H⁻ formation via the gas-phase ion-pair process OsH + e → H⁻ + Os⁺ + e by PBE0-D3(BJ)//ωB97X-D3(BJ) (remark: not checked against measurements) => thermochemical threshold at 0 K 10.24 eV
the gas-phase dissociative ionization e⁻ + ScCl3(NHMe2) → ScCl3⁺ + HNMe2 + 2 e⁻ by PBE0-D3(BJ)//ωB97X-D3(BJ) (remark: not checked against measurements) => thermochemical threshold at 0 K 12.52 eV
gas-phase dissociative ionization e⁻ + InCl3(PMe3) → InCl2(PMe3)⁺ + Cl + 2 e⁻ by PBE0-D3(BJ)//ωB97X-D3(BJ) (remark: not checked against measurements) => thermochemical threshold at 0 K 10.28 eV
gas-phase dissociative electron attachment e⁻ + MoO(NMe2)2 → Mo(NMe2)2 + O⁻ by r2SCAN-D4//ωB97X-D3(BJ) (remark: not checked against measurements) => thermochemical threshold at 0 K 5.30 eV
gas-phase dissociative ionization e⁻ + YH(vinyl)2 → Y(vinyl)2⁺ + H + 2 e⁻ by ωB97M-V//ωB97X-D3(BJ) (remark: not checked against measurements) => thermochemical threshold at 0 K 8.46 eV
electron-induced dipolar dissociation of gaseous TeO₂F into F⁻ and TeO₂⁺ by ωB97M-V//ωB97X-D3(BJ) (remark: not checked against measurements) => thermochemical threshold at 0 K 9.95 eV
gas-phase dissociative electron attachment e⁻ + AlCl2(Me-amd) → AlCl(Me-amd) + Cl⁻, Me-amd: N,N'-dimethylacetamidinato by ωB97M-V//ωB97X-D3(BJ) (remark: not checked against measurements) => thermochemical threshold at 0 K 1.88 eV
gas-phase dissociative ionization e⁻ + GeCl3(dmae) → GeCl2(dmae)⁺ + Cl + 2 e⁻, dmae: 2-dimethylaminoethoxo by r2SCAN-D4//ωB97X-D3(BJ) (remark: not checked against measurements) => thermochemical threshold at 0 K 9.46 eV
reaction CoOF₂(g) + e⁻ → CoF₂⁻(g) + O(g) by PBE0-D3(BJ)//ωB97X-D3(BJ) (remark: not checked against measurements) => thermochemical threshold at 0 K -0.15 eV
dissociative attachment process e + InHFCl → H⁻ + InFCl in the gas phase by CCSD(T)//ωB97X-D3(BJ) (remark: not checked against measurements) => thermochemical threshold at 0 K 2.19 eV
the gas-phase dissociative ionization e⁻ + tBuBr → CH3CBr(CH2)CH3⁺ (rearranged) + H + 2 e⁻, parent molecule: tert-butyl bromide by PBE0-D3(BJ)//ωB97X-D3(BJ) => thermochemical threshold at 0 K 10.92 eV
the gas-phase dissociative ionization e⁻ + ClCN → CN + Cl⁺ + 2 e⁻, parent molecule: cyanogen chloride by CCSD(T)//ωB97X-D3(BJ) => thermochemical threshold at 0 K 17.20 eV